RPA@PBEsol//r2SCAN+rVV10 predicts that SiH4 adsorbed on an α-cristobalite SiO2(101) slab carrying 4.9 F per nm² (undissociated, 0.61 molecules/nm²) (remark: not checked against measurements) has a binding energy to the surface (negative if bound) of -0.12 eV.
rev-vdW-DF2//r2SCAN+rVV10 predicts that the reaction O-H* + Hf(MeCp)2Me(OMe) → O-Hf(MeCp)2(OMe)* + CH4 (first ligand exchange) on hydroxylated m-HfO2(-111), OH_t = 2.3 nm⁻² and OH_br = 2.3 nm⁻² (t = terminal, br = bridging) (surface supercell of 1.31 nm²) (remark: r2SCAN+rVV10 missed its lab check on barriers; a higher saddle may lie on the way; other bonds change too) has a transition-state energy relative to the adsorbed state of 0.65 eV, an ETS − E(separated reactants) of -0.45 eV, an activation energy of the reverse reaction starting from the adsorbed products of 2.14 eV and an overall reaction barrier, maximum energy rise from any state to a subsequent state, including product desorption of 0.65 eV.
r2SCAN+rVV10 predicts that the reaction AlBr2* + F* + HBr(g) → AlBr3* + HF(g) at a top Al atom (originally bonded to 4 F and 2 O) on amorphous AlOF (rebuilt surface geometry, in-plane cell area 1.39 nm²) (remark: not checked against measurements; a state may be metastable; one site of one small amorphous model) has a reaction energy for uptake of the ligand of 1.01 eV.
scalar-relativistic r2SCAN gives a pair of neutral Al and Pt atoms in vacuum (lowest-energy spin-unrestricted solution found) a Nα − Nβ at R = 2 Å of 1.
r2SCAN-D4/SMD//B3LYP-D4 gives the aqueous cleavage of the Si-O bond of Si(CH3)2(OH)-OH (a cluster model of a low-k organosilicate) by HF2⁻ (3 further explicit waters, etchant at 1 mol/L, associative path) (remark: this method missed its lab check; the change with temperature is unreliable) a log10 of the pseudo-first-order Eyring rate constant per bond in s⁻¹ at 80 °C and 1 mol/L etchant of 2.3.
a collision-limit estimate on PBE0-D3(BJ) predicts that the gas-phase reaction Pb(OtBu)2 → Pb(OtBu) + OtBu (remark: not checked against measurements) has a log10 of the upper limit to the high-pressure-limit rate constant (s⁻¹) at 200 °C of -9.2, a log10 of the upper limit to the high-pressure-limit rate constant (s⁻¹) at 300 °C of -4.1 and a log10 of the upper limit to the high-pressure-limit rate constant (s⁻¹) at 400 °C of -0.5.
r2SCAN-D4/SMD//B3LYP-D4 gives Ge–O bond cleavage in GeF3-OGe(OH)3 (a cluster model of GeO2) by HF in aqueous solution (3 added explicit waters, c(etchant) = 1 mol/L, along the associative path) (remark: this method missed its lab check) a Gibbs energy of activation at 25 °C taken as the largest increase from the reactants or any preceding minimum of 30.5 kJ/mol and a log10 of the pseudo-first-order Eyring rate constant per bond in s⁻¹ at 25 °C and 1 mol/L etchant of 7.5.
r2SCAN+rVV10 with PBEsol's Born charges and ε∞ predicts that rutile TiO2 with 2 La for Ti and 1 O vacancy in 8 formula units (lowest arrangement found, (110) film at 0% biaxial strain, space group P1, the ideal rutile cell's axes a ≤ b, single domain at 0 K and fixed strain) (remark: this method missed its lab check; the rutile cell is partly reconstructed; for one orientation of the dopants; undoped rutile TiO2 comes out much too soft) has a ΔD/(ε0 ΔE) normal to the film between E = ±1 MV/cm of 13.9, an induced polarization along the film normal at E = 1 MV/cm of 1.14 μC/cm2 and an out-of-plane Wst at 1 MV/cm of 0.57 J/cm³.